1T-TaS2, substitutional Zr impurity at the Ta site (Zr_{Ta}), dopant: Zr, 11.1% by HSE06+D3(BJ) -> density of states within about 0.4 eV of the Fermi level 0.323 states/eV per atom
Y6NiSn2 (P-62m, no. 189) by PBEsol -> density of states within about 0.4 eV of the Fermi level 1.234 states/eV per atom
IrRh7 (Fm-3m, no. 225) by PBEsol -> density of states within about 0.4 eV of the Fermi level 1.303 states/eV per atom
Sc2Ni12P7 (P-6, no. 174), neutral P-site vacancy (V_{P}) (3-fold site), 42-site supercell by HISS -> density of states within about 0.4 eV of the Fermi level 0.366 states/eV per atom
Hf3Ta3NbC7 (P1, no. 1), neutral Hf-site vacancy (V_{Hf}) (site 3 of 3), 28-site supercell by r2SCAN+D3(BJ) -> density of states within about 0.4 eV of the Fermi level 0.213 states/eV per atom
L12 TiRh3, substitutional In impurity at the Ti site (In_{Ti}), sublattice concentration 1/8 by HSE12s -> density of states within about 0.4 eV of the Fermi level 0.562 states/eV per atom
TiCoAl (I4mm, no. 107) by r²SCAN -> density of states within about 0.4 eV of the Fermi level 0.890 states/eV per atom
CaYPd6 (P4/mmm) by r2SCAN-L -> density of states within about 0.4 eV of the Fermi level 0.700 states/eV per atom
In4AsSb3 (P-1, no. 2) by r²SCAN -> density of states within about 0.4 eV of the Fermi level 0.527 states/eV per atom
Y4AgSeS2 (P2/m, no. 10) by LDA -> density of states within about 0.4 eV of the Fermi level 0.541 states/eV per atom
Cu6Zn5Ge (P2/m) by PBEsol -> density of states within about 0.4 eV of the Fermi level 0.263 states/eV per atom, shear modulus (Hill average) 46.59 GPa, Young's modulus (Hill average) 125.1 GPa, Poisson's ratio (Hill average) 0.343, longitudinal speed of sound in a polycrystal 4.748 km/s, transverse speed of sound in a polycrystal 2.322 km/s
TiTa3Nb2C3 (P3m1), neutral Ta vacancy (site 1 of 3), 36-atom cell by HSE06 -> density of states within about 0.4 eV of the Fermi level 0.424 states/eV per atom
Ta (Im-3m), Y substituting for Ta, 1 in 32 by HSE06 -> density of states within about 0.4 eV of the Fermi level 1.073 states/eV per atom
Ta4Nb4CN3 (P3m1, no. 156), neutral N self-interstitial (N_{i}), 48-site supercell by BEEF-vdW -> density of states within about 0.4 eV of the Fermi level 0.437 states/eV per atom
Pt6Pd4Si5 (C2), Ni substituting for Pt (site 5 of 6), 1 in 12 by PBEsol -> density of states within about 0.4 eV of the Fermi level 0.357 states/eV per atom
La4GeBiTe2 (P2/m), Sb substituting for Bi, 1 in 4 by mBEEF -> density of states within about 0.4 eV of the Fermi level 0.360 states/eV per atom
PtSeTe (P-3m1, no. 164) by r²SCAN -> density of states within about 0.4 eV of the Fermi level 0.313 states/eV per atom
Sr10Bi4O3 (I4/mmm, no. 139), neutral Bi-on-Sr antisite (Bi_{Sr}) (site 2 of 4), 34-site supercell by r²SCAN (remark: doubtful) -> density of states within about 0.4 eV of the Fermi level 0.272 states/eV per atom
Y4AsPSe2 (P2/m), S substituting for P, 1 in 4 by PBEsol -> density of states within about 0.4 eV of the Fermi level 0.326 states/eV per atom
TiTaWRu (P4mm, no. 99), neutral Ti-site vacancy (V_{Ti}), 32-site supercell by PBEsol -> density of states within about 0.4 eV of the Fermi level 0.675 states/eV per atom
Ba3Au2Zn2P4 (P-3m1, no. 164) by OFR2 -> density of states within about 0.4 eV of the Fermi level 0.172 states/eV per atom
Pt2S2SeTe (Cm, no. 8) by rVV10 -> density of states within about 0.4 eV of the Fermi level 0.274 states/eV per atom
IrAl3 (P63/mmc), Bi substituting for Ir, 5.56% Bi by PBEsol -> density of states within about 0.4 eV of the Fermi level 0.247 states/eV per atom
FeCo2Ge2 (Pmma, no. 51) by r²SCAN -> density of states within about 0.4 eV of the Fermi level 0.640 states/eV per atom, spin polarisation near the Fermi level -28.91 %, largest spin moment on one atom 2.655 μB